First-principles data

Task: estimate the rev-vdW-DF2 result for cyclo[CH2CH2CH2CH2CH2CH2CHCH] adsorbed on Al-terminated θ-CuAl2(001) (remark: this method missed its lab check on binding energies).
Answer: ΔG of adsorption at 200 °C and a pressure of 10 Pa, harmonic adsorbate model 0.17 eV, ΔG of adsorption at 300 °C and a pressure of 10 Pa, harmonic adsorbate model 0.46 eV and ΔG of adsorption at 400 °C and a pressure of 10 Pa, harmonic adsorbate model 0.74 eV

Task: estimate the r2SCAN+rVV10//rev-vdW-DF2 result for CH₃CH(CH₃)OH on the N/Ti-terminated (100) surface of TiN (remark: the same calculation in rev-vdW-DF2 missed its lab check on binding energies).
Answer: ΔG of adsorption at 200 °C and a pressure of 10 Pa, harmonic adsorbate model 0.32 eV, ΔG of adsorption at 300 °C and a pressure of 10 Pa, harmonic adsorbate model 0.57 eV and ΔG of adsorption at 400 °C and a pressure of 10 Pa, harmonic adsorbate model 0.81 eV

Q: What does optB88-vdW//rev-vdW-DF2 give for CH2CHCCH adsorbed on Al/Ir-terminated IrAl(110) (remark: the same calculation in rev-vdW-DF2 missed its lab check on binding energies)?
A: The ΔG of adsorption at 200 °C and a pressure of 10 Pa, harmonic adsorbate model is -1.18 eV, the ΔG of adsorption at 300 °C and a pressure of 10 Pa, harmonic adsorbate model is -0.87 eV and the ΔG of adsorption at 400 °C and a pressure of 10 Pa, harmonic adsorbate model is -0.57 eV.

Q: What does optB88-vdW//rev-vdW-DF2 give for Rh(CH₂CHCH₂)₃/Rh(211) (remark: the same calculation in rev-vdW-DF2 missed its lab check on binding energies; some starts fell apart, so it may be short-lived)?
A: The ΔG of adsorption at 200 °C and a pressure of 10 Pa, harmonic adsorbate model is -2.89 eV, the ΔG of adsorption at 300 °C and a pressure of 10 Pa, harmonic adsorbate model is -2.60 eV and the ΔG of adsorption at 400 °C and a pressure of 10 Pa, harmonic adsorbate model is -2.31 eV.

Q: What does optB88-vdW//rev-vdW-DF2 give for NH₃ on the Al/Sc-terminated (111) surface of Al₃Sc (remark: the same calculation in rev-vdW-DF2 missed its lab check on binding energies)?
A: The ΔG of adsorption at 200 °C and a pressure of 10 Pa, harmonic adsorbate model is 0.06 eV, the ΔG of adsorption at 300 °C and a pressure of 10 Pa, harmonic adsorbate model is 0.27 eV and the ΔG of adsorption at 400 °C and a pressure of 10 Pa, harmonic adsorbate model is 0.48 eV.

Q: What does optB88-vdW//rev-vdW-DF2 give for Si₂Cl₆(ads) on Mo₃Si(110) with Si termination (remark: the same calculation in rev-vdW-DF2 missed its lab check on binding energies)?
A: The ΔG of adsorption at 200 °C and a pressure of 10 Pa, harmonic adsorbate model is 0.59 eV, the ΔG of adsorption at 300 °C and a pressure of 10 Pa, harmonic adsorbate model is 0.86 eV and the ΔG of adsorption at 400 °C and a pressure of 10 Pa, harmonic adsorbate model is 1.12 eV.

Task: estimate the r2SCAN+rVV10//rev-vdW-DF2 result for AlH2Cp adsorbed on Al-terminated RuAl(100) (remark: the same calculation in rev-vdW-DF2 missed its lab check on binding energies).
Answer: ΔG of adsorption at 200 °C and a pressure of 10 Pa, harmonic adsorbate model -1.28 eV, ΔG of adsorption at 300 °C and a pressure of 10 Pa, harmonic adsorbate model -0.99 eV and ΔG of adsorption at 400 °C and a pressure of 10 Pa, harmonic adsorbate model -0.71 eV

Task: estimate the rev-vdW-DF2 result for Co(0001) with adsorbed AlH₃(N(CH₃)₃) (remark: this method missed its lab check on binding energies).
Answer: ΔG of adsorption at 200 °C and a pressure of 10 Pa, harmonic adsorbate model -1.60 eV, ΔG of adsorption at 300 °C and a pressure of 10 Pa, harmonic adsorbate model -1.34 eV and ΔG of adsorption at 400 °C and a pressure of 10 Pa, harmonic adsorbate model -1.08 eV